Compound, Space group, Functional, Result
C5H7BClNO2, Pc, r2SCAN+rVV10, magnitude of the N quadrupole coupling constant 0.809 MHz; highest pure quadrupole resonance frequency of nitrogen 0.663 MHz; Cl-site Vzz 1.57 ×10²¹ V/m²; Cl quadrupolar asymmetry parameter ηQ 0.71; magnitude of the Cl quadrupole coupling constant 3.10 MHz; highest pure quadrupole resonance frequency of chlorine 1.67 MHz
Zr6InBi2 intermetallic, "P-62m, #189", DFT-r2SCAN, magnitude of the Bi quadrupole coupling constant 121 MHz; highest pure quadrupole resonance frequency of bismuth 20.2 MHz
Ba3SbBO3, "P6_3/mmc, #194", r2SCAN+rVV10, magnitude of the B quadrupole coupling constant 2.62 MHz; highest pure quadrupole resonance frequency of boron 1.31 MHz; O-site Vzz -5.21 ×10²¹ V/m²; O quadrupolar asymmetry parameter ηQ 0.75; magnitude of the O quadrupole coupling constant 3.23 MHz; highest pure quadrupole resonance frequency of oxygen 0.889 MHz
LaPd2Zn2 intermetallic, "C2/m, #12", DFT-r2SCAN, magnitude of the Pd quadrupole coupling constant 160 MHz; highest pure quadrupole resonance frequency of palladium 47.8 MHz; Zn-site Vzz 2.69 ×10²¹ V/m²; Zn quadrupolar asymmetry parameter ηQ 0.14; magnitude of the Zn quadrupole coupling constant 7.93 MHz; highest pure quadrupole resonance frequency of zinc 2.37 MHz
CaScZrIr2 intermetallic, "I-4m2, #119", DFT-r2SCAN, magnitude of the Sc quadrupole coupling constant 11.9 MHz; highest pure quadrupole resonance frequency of scandium 2.54 MHz; Zr-site Vzz 5.02 ×10²¹ V/m²; Zr quadrupolar asymmetry parameter ηQ 0.00; magnitude of the Zr quadrupole coupling constant 21.3 MHz; highest pure quadrupole resonance frequency of zirconium 6.40 MHz
zirconium iron copper germanide (Zr3Fe3CuGe2), "P-62m, #189", DFT-r2SCAN, magnitude of the Ge quadrupole coupling constant 12.4 MHz; highest pure quadrupole resonance frequency of germanium 2.07 MHz
MnHC2O3, P21/c, DFT-r2SCAN, magnitude of the H quadrupole coupling constant 0.270 MHz; highest pure quadrupole resonance frequency of hydrogen 0.203 MHz
MnZn intermetallic, "P4/nmm, #129", DFT-r2SCAN, magnitude of the Zn quadrupole coupling constant 0.175 MHz; highest pure quadrupole resonance frequency of zinc 0.052 MHz